DFT results

## gaseous MnCp(CO)2(N2)⁺, doublet, cation of: dicarbonyl(cyclopentadienyl)(dinitrogen)manganese
ωB97X-D3(BJ) results
Hirshfeld charge on the Mn atom: 0.15 e
Hirshfeld charge on the cyclopentadienyl ligand: 0.37 e
Hirshfeld charge on each carbonyl ligand: 0.14 e
Hirshfeld charge on the dinitrogen ligand: 0.19 e
Hirshfeld spin population on the Mn atom: 0.95
Hirshfeld spin population on the cyclopentadienyl ligand: 0.00